r2SCAN+rVV10 with HSE06 band edges predicts that P-62m Pd2Si(10-10) on R-3m SrCN2(01-12) (remark: this method failed a lab check: a barrier's change between two metals on one substrate) has an n-type Schottky barrier of 2.50 eV and a p-type Schottky barrier of 1.91 eV.

r2SCAN+rVV10 gives P-4m2 AlGaAs2(100) [zincblende (110)] on P-3m1 Mg3Sb2(0001) a W_sep of 0.93 J/m2, a shortest nearest-neighbor distance across the interface of 2.54 angstrom and an interfacial dipole energy of 1.52 eV.

HSE06 gives F as an interstitial at the interface of GaAs on Ge(110) (1.46×10¹⁴ per cm²) an interface segregation energy E_seg with respect to bulk Ge of -0.27 eV, an interfacial segregation energy relative to bulk GaAs of -0.15 eV and a solute partitioning energy from germanium into GaAs of -0.12 eV.

r2SCAN+rVV10 gives Al(111)/spinel-structured ZnAl2O4(001) (remark: this method failed its lab check) a W_sep of 1.01 J/m2, a min(W_sep, 2γ_metal) of 1.01 J/m2 and a contact angle of 91 °.

r2SCAN predicts that crystalline W3Ti on an amorphous ZrO2 substrate, with 2 interfacial O atoms per nm² (remark: a learned potential made the glass; this method failed its lab check) has an effective work function of 3.872 eV.

r2SCAN+rVV10 with HSE06 band edges predicts that tetragonal InGaAs2(001) [zincblende (100)]/tetragonal CdSnP2(100), coincidence cell 3 (remark: not checked against measurements) has a band offset VBM(InGaAs2) − VBM(CdSnP2) of 0.42 eV and a band offset CBM(InGaAs2) − CBM(CdSnP2) of -0.22 eV.

r2SCAN+rVV10 predicts that Sn(100) on Pd2Si(0001) (Fe2P structure) has a W_sep of 2.00 J/m2, a min(W_sep, 2γ_metal) of 1.19 J/m2, a contact angle of 0 ° and a metal–substrate distance of 2.06 angstrom.

r2SCAN+rVV10 gives rhombohedral Pt3Te4(0001) covered by hexagonal Ru(0001) a W_sep of 2.16 J/m2, a shortest nearest-neighbor distance across the interface of 2.56 angstrom and a contact potential difference Φ(Ru) − Φ(Pt3Te4) of 0.43 eV.

r2SCAN+rVV10 gives W(110)/zircon-structured YVO4(110) (remark: this method failed a lab check: a work of adhesion's change between two substrates) a W_sep of 1.69 J/m2, a min(W_sep, 2γ_metal) of 1.69 J/m2 and a contact angle of 125 °.

r2SCAN+rVV10 predicts that orthorhombic InPO4(001) covered by orthorhombic CaSO4(001) has a shortest nearest-neighbor distance across the interface of 2.11 angstrom and an interfacial dipole energy of 1.49 eV.

r2SCAN+rVV10 predicts that rhombohedral Al2O3(0001) covered by cubic LaRu2(111) has a shortest nearest-neighbor distance across the interface of 2.54 angstrom and an interfacial dipole energy of -0.98 eV.

HSE06 with spin–orbit coupling gives the junction between In0.0625Al0.6875Ga0.25N and Ga0.6875Al0.3125N, pseudomorphic on GaN(0001) a band offset CBM(Al0.3125Ga0.6875N) − CBM(In0.0625Al0.6875Ga0.25N) of -0.256 eV, a theoretical energy gap of In0.0625Al0.6875Ga0.25N of 4.213 eV and a theoretical energy gap of Ga0.6875Al0.3125N of 3.795 eV.

r2SCAN+rVV10 gives tetragonal CuGaS2(101) covered by zircon-type CaCrO4(100) a W_sep of 0.38 J/m2, a shortest nearest-neighbor distance across the interface of 1.94 angstrom and an interfacial dipole energy of -0.36 eV.

r2SCAN+rVV10 gives triclinic In4Sn3O12(001) covered by orthorhombic RbO(011) a W_sep of 1.00 J/m2, a shortest nearest-neighbor distance across the interface of 2.12 angstrom and an interfacial dipole energy of -3.24 eV.

r2SCAN predicts that a film of PdGa on diamond(111) has an interfacial energy of 3.96 J/m2.

r2SCAN+rVV10 gives P42/mnm MoO2(100) on R-3 La4Ti3O12(0001) (remark: this method failed a lab check: work of separation) a W_sep of 0.57 J/m2.